DFT results

r²SCAN on HSE06 geometries predicts that Os(Ga) in monoclinic Ga2O3 (charge +1, spin 1, on the Ga site with 6 O at a mean 2.00 Å, about Cs symmetry, nucleus: Ga with 4 O at 1.82 to 1.88 Å, 3.38 Å from the atom with the most spin, mean of 2 alike) (remark: the isotropic part lacks core polarization; in a test radical the isotropic part was over 25% off the all-electron value) has a ⁶⁹Ga isotropic hyperfine coupling of 21.9 MHz and a dipolar hyperfine coupling T(⁶⁹Ga) (A∥ = A_iso + 2T) of 1.84 MHz.
PBEsol on HSE06 geometries predicts that the Si(Ga)–N(i) center in wurtzite GaN (charge +1, spin 1/2, about Cs symmetry, nucleus: Ga with 4 N at 1.91 to 1.94 Å, 2.6 Å from the atom with the most spin) (remark: the isotropic part lacks core polarization) has a ⁶⁹Ga isotropic hyperfine coupling of 116 MHz and a dipolar hyperfine coupling T(⁶⁹Ga) (A∥ = A_iso + 2T) of 18.5 MHz.